Simulation summary

- tetragonal ZrO2, +1% [100] uniaxial strain: DFT-r2SCAN lowest optical phonon at the zone centre (negative if imaginary) 73.75 cm⁻¹, mean lattice thermal conductivity at 300 K 5.049 W/(m K), lattice thermal conductivity across the c axis at 300 K 5.626 W/(m K), lattice thermal conductivity along the c axis at 300 K 3.896 W/(m K), mean lattice thermal conductivity at 300 K with a single isotope of each element 5.065 W/(m K); vs observed: unstrained ZrO2 (tetragonal, P42/nmc): thermal conductivity 2.5 W/(m K) (ceramic, 293 K, Y2O3-stabilised (Y-TZP)), thermal conductivity 3 W/(m K) (ceramic, yttria-stabilised (Y-TZP))
- CrB-type ZrSi: rSCAN (remark: doubtful: it includes the strain energy of another functional's geometry) formation energy -1.00 eV per atom; vs observed: ZrSi (B27 orthorhombic, Pnma): formation enthalpy -35 kcal/mol